First-principles data

MgHgSeTe (R3m) by DFT (PBEsol) => lowest Γ-point phonon frequency excluding acoustic modes (imaginary reported as negative) 30.00 cm^-1
hexagonal gallium(III) nitride by PBE+D3 => lowest Γ-point phonon frequency excluding acoustic modes (imaginary reported as negative) 142.3 cm^-1
ordered Hg0.5Zn0.5S (P3m1, trigonal) by PET-OMAD-S+D3(BJ) (machine-learned potential) => lowest Γ-point phonon frequency excluding acoustic modes (imaginary reported as negative) 16.10 cm^-1
α-N2SZr2, (11-20) plane strained biaxially by +2.4% by DFT (PBEsol) => lowest Γ-point phonon frequency excluding acoustic modes (imaginary reported as negative) 149.9 cm^-1
K2CO3 (dipotassium carbonate) (P63/mmc, hexagonal), uniaxial strain ∥ [0001]: +3%, transverse dimensions constant by DFT (PBE) => lowest Γ-point phonon frequency excluding acoustic modes (imaginary reported as negative) 40.10 cm^-1, mean high-frequency relative permittivity 2.228, polarization-averaged long-wavelength refractive index 1.493, birefringence Δn (ne − no) -0.139 [expt.: unstrained K2CO3 (phase not stated): refractive index = 1.531 (anisotropic crystal)]
MgSiN2 (magnesium silicon nitride) (R-3m, rhombohedral) by DFT (PBEsol) => lowest Γ-point phonon frequency excluding acoustic modes (imaginary reported as negative) 281.1 cm^-1, mean high-frequency relative permittivity 5.201, polarization-averaged long-wavelength refractive index 2.280
Li3SSbTe3 (R3m, rhombohedral) by DFT (PBEsol) => lowest Γ-point phonon frequency excluding acoustic modes (imaginary reported as negative) 25.58 cm^-1
YPtBi (yttrium platinum bismuthide) (F-43m, cubic), +2% strain applied along the [111] axis by DFT (r2SCAN) => lowest Γ-point phonon frequency excluding acoustic modes (imaginary reported as negative) 103.5 cm^-1
monoclinic lithium metaborate, -2.25% strain applied along the [001] axis by DFT (PBEsol) => lowest Γ-point phonon frequency excluding acoustic modes (imaginary reported as negative) 103.5 cm^-1, mean high-frequency relative permittivity 2.694, polarization-averaged long-wavelength refractive index 1.641
Mo7Si8Zr (Pmmm, orthorhombic) by MACE-MPA-0 (machine-learned potential) (remark: doubtful: it relaxed to a cell whose proportions differ from the given one's by over 8%) => lowest Γ-point phonon frequency excluding acoustic modes (imaginary reported as negative) -166.3 cm^-1
ordered Na0.75Li0.25I (R-3m, rhombohedral) by PET-MAD-S 1.6 (machine-learned potential) => lowest Γ-point phonon frequency excluding acoustic modes (imaginary reported as negative) 36.04 cm^-1
BrPTl2 (P4/mmm, tetragonal) by SevenNet-0 (machine-learned potential) => lowest Γ-point phonon frequency excluding acoustic modes (imaginary reported as negative) -90.62 cm^-1
cuprite (copper(I) oxide), (001) plane strained biaxially by -0.75% by DFT (PBEsol) => lowest Γ-point phonon frequency excluding acoustic modes (imaginary reported as negative) 64.33 cm^-1
zinc-blende AlP (F-43m), -1.5% uniaxial strain along [110] by DFT (LDA) => lowest Γ-point phonon frequency excluding acoustic modes (imaginary reported as negative) 445.7 cm^-1
ClInLiP (R3m, rhombohedral), at 8 GPa by PBE+D3(BJ) => lowest Γ-point phonon frequency excluding acoustic modes (imaginary reported as negative) 69.11 cm^-1
ordered Sn0.5GeSi1.5N4 (Pm, monoclinic) by DFT (r2SCAN) => lowest Γ-point phonon frequency excluding acoustic modes (imaginary reported as negative) 93.22 cm^-1, mean high-frequency relative permittivity 4.596, polarization-averaged long-wavelength refractive index 2.144
BeHgS4Zn2 (P3m1, trigonal) by MACE-MPA-0 (machine-learned potential) => lowest Γ-point phonon frequency excluding acoustic modes (imaginary reported as negative) 36.94 cm^-1
Sc5InN6 (C2/m) by PET-OMAD-S (machine-learned potential) => lowest Γ-point phonon frequency excluding acoustic modes (imaginary reported as negative) 126.2 cm^-1
Na2O (Pn-3m), on the lattice of Ag2O by PET-OMat-S (machine-learned potential) => lowest Γ-point phonon frequency excluding acoustic modes (imaginary reported as negative) -118.2 cm^-1
rutile TiO2 (P42/mnm), -3% biaxial strain in the (110) plane by DFT (LDA) => lowest Γ-point phonon frequency excluding acoustic modes (imaginary reported as negative) -72.48 cm^-1, mean high-frequency relative permittivity 7.927, polarization-averaged long-wavelength refractive index 2.816 [expt.: unstrained TiO2 (rutile, P42/mnm): electronic permittivity = 7.33 (low temperature), refractive index = 2.616 (at 589 nm, lower of two principal indices)]
Al2LaO6Y (P4/mmm, tetragonal), +0.8% strain applied along the [001] axis by SevenNet-l3i5 (machine-learned potential) => lowest Γ-point phonon frequency excluding acoustic modes (imaginary reported as negative) -167.5 cm^-1
beta-silicon nitride (P63/m, hexagonal) by non-SCC DFTB (tight binding) => lowest Γ-point phonon frequency excluding acoustic modes (imaginary reported as negative) 132.6 cm^-1
Cs2LiIrC6N6 (Fm-3m), +3.6% biaxial strain in the (001) plane by DFT (PBEsol) => lowest Γ-point phonon frequency excluding acoustic modes (imaginary reported as negative) -45.90 cm^-1, mean high-frequency relative permittivity 2.627, polarization-averaged long-wavelength refractive index 1.621, birefringence Δn (ne − no) -0.003
AlB2-type ScB2 (P6/mmm) by DFT (PBEsol) => lowest Γ-point phonon frequency excluding acoustic modes (imaginary reported as negative) 429.5 cm^-1
FPSn (P-6m2, hexagonal) by WC => lowest Γ-point phonon frequency excluding acoustic modes (imaginary reported as negative) -90.75 cm^-1
ordered Li0.5Na0.5Cl0.5Br0.5 (R3m, rhombohedral), (0001) plane strained biaxially by +3% by DFT (PBEsol) => lowest Γ-point phonon frequency excluding acoustic modes (imaginary reported as negative) 83.31 cm^-1, mean high-frequency relative permittivity 2.960
MoSSe (P-6m2) by rev-vdW-DF2 => lowest Γ-point phonon frequency excluding acoustic modes (imaginary reported as negative) 24.94 cm^-1
Ni2RuSi8V (P4/mmm, tetragonal) by PET-OMat-S (machine-learned potential) => lowest Γ-point phonon frequency excluding acoustic modes (imaginary reported as negative) -103.8 cm^-1
alpha-stannous oxide, (001) plane strained biaxially by +3.6% by PBE+D3 => lowest Γ-point phonon frequency excluding acoustic modes (imaginary reported as negative) 97.78 cm^-1
ordered Hg0.5Zn0.5Se0.5Te0.5 (R3m, rhombohedral), uniaxial strain ∥ [11-20]: +2%, transverse dimensions constant by PET-OMAD-S+D3(BJ) (machine-learned potential) => lowest Γ-point phonon frequency excluding acoustic modes (imaginary reported as negative) 26.35 cm^-1
ordered Si0.5Sn0.5 (Pmma, orthorhombic) by GFN1-xTB (tight binding) => lowest Γ-point phonon frequency excluding acoustic modes (imaginary reported as negative) 18.20 cm^-1
ordered Ge0.25Si0.75 (R3m, rhombohedral), (0001) plane strained biaxially by -3% by DFT (PBE) => lowest Γ-point phonon frequency excluding acoustic modes (imaginary reported as negative) 92.85 cm^-1